Calculated properties

## 2H Cu₃Al martensite, a < b setting
RPBE + Boltzmann transport results
remark: the same calculation in r2SCAN missed its lab check
electron-phonon resistivity at 673 K along [100]: 9.25 micro-ohm cm
b-axis phonon-limited resistivity at 673 K: 13.3 micro-ohm cm
electrical resistivity due to phonon scattering at 673 K, current along c: 13.3 micro-ohm cm
directionally averaged electron-phonon resistivity at 673 K: 11.6 micro-ohm cm

## Pt2Si (I4/mmm)
r²SCAN + Boltzmann transport results
remark: this method missed its lab check
electron-phonon resistivity at 673 K along [100]: 11.1 micro-ohm cm
electrical resistivity due to phonon scattering at 673 K, current along c: 8.06 micro-ohm cm
directionally averaged electron-phonon resistivity at 673 K: 9.86 micro-ohm cm

## niobium tin carbide MAX phase (P6₃/mmc)
r²SCAN + spin-orbit coupling + Boltzmann transport results
remark: the same calculation in r2SCAN missed its lab check
electron-phonon resistivity at 673 K along [100]: 36.6 micro-ohm cm
electrical resistivity due to phonon scattering at 673 K, current along c: 82.7 micro-ohm cm
directionally averaged electron-phonon resistivity at 673 K: 45.0 micro-ohm cm

## YRu₂Si₂ (I4/mmm)
r²SCAN + Boltzmann transport results
remark: this method missed its lab check
electron-phonon resistivity at 673 K along [100]: 46.0 micro-ohm cm
electrical resistivity due to phonon scattering at 673 K, current along c: 27.9 micro-ohm cm
directionally averaged electron-phonon resistivity at 673 K: 37.9 micro-ohm cm

## C54 titanium digermanide, a shortest, b intermediate, c longest
RPBE + Boltzmann transport results
remark: the same calculation in r2SCAN missed its lab check
electron-phonon resistivity at 673 K along [100]: 36.3 micro-ohm cm
b-axis phonon-limited resistivity at 673 K: 43.0 micro-ohm cm
electrical resistivity due to phonon scattering at 673 K, current along c: 38.0 micro-ohm cm
directionally averaged electron-phonon resistivity at 673 K: 38.9 micro-ohm cm

## PtPb (P6₃/mmc)
PBEsol + Boltzmann transport results
remark: the same calculation in r2SCAN missed its lab check
electron-phonon resistivity at 673 K along [100]: 27.4 micro-ohm cm
electrical resistivity due to phonon scattering at 673 K, current along c: 57.7 micro-ohm cm
directionally averaged electron-phonon resistivity at 673 K: 33.2 micro-ohm cm

## B19 AuCd
PBEsol + Boltzmann transport results
remark: the same calculation in r2SCAN missed its lab check
electron-phonon resistivity at 673 K along [100]: 12.1 micro-ohm cm
b-axis phonon-limited resistivity at 673 K: 14.9 micro-ohm cm
electrical resistivity due to phonon scattering at 673 K, current along c: 14.7 micro-ohm cm
directionally averaged electron-phonon resistivity at 673 K: 13.8 micro-ohm cm

## B19 WIr (Pmma)
PBEsol + Boltzmann transport results
remark: the same calculation in r2SCAN missed its lab check
electron-phonon resistivity at 673 K along [100]: 23.0 micro-ohm cm
b-axis phonon-limited resistivity at 673 K: 22.9 micro-ohm cm
electrical resistivity due to phonon scattering at 673 K, current along c: 24.5 micro-ohm cm
directionally averaged electron-phonon resistivity at 673 K: 23.4 micro-ohm cm

## D019 MoRh3 (P63/mmc)
PBEsol + Boltzmann transport results
remark: the same calculation in r2SCAN missed its lab check
electron-phonon resistivity at 673 K along [100]: 40.4 micro-ohm cm
electrical resistivity due to phonon scattering at 673 K, current along c: 39.7 micro-ohm cm
directionally averaged electron-phonon resistivity at 673 K: 40.2 micro-ohm cm

## SrAg₂Ge₂ (I4/mmm)
r²SCAN + spin-orbit coupling + Boltzmann transport results
remark: the same calculation in r2SCAN missed its lab check
electron-phonon resistivity at 673 K along [100]: 36.8 micro-ohm cm
electrical resistivity due to phonon scattering at 673 K, current along c: 21.2 micro-ohm cm
directionally averaged electron-phonon resistivity at 673 K: 29.5 micro-ohm cm

## NbRh₃ (P6₃/mmc)
r²SCAN + spin-orbit coupling + Boltzmann transport results
remark: the same calculation in r2SCAN missed its lab check
electron-phonon resistivity at 673 K along [100]: 28.2 micro-ohm cm
electrical resistivity due to phonon scattering at 673 K, current along c: 26.5 micro-ohm cm
directionally averaged electron-phonon resistivity at 673 K: 27.6 micro-ohm cm

## C11b tungsten disilicide
PBEsol + Boltzmann transport results
remark: the same calculation in r2SCAN missed its lab check
electron-phonon resistivity at 673 K along [100]: 33.7 micro-ohm cm
electrical resistivity due to phonon scattering at 673 K, current along c: 22.3 micro-ohm cm
directionally averaged electron-phonon resistivity at 673 K: 28.8 micro-ohm cm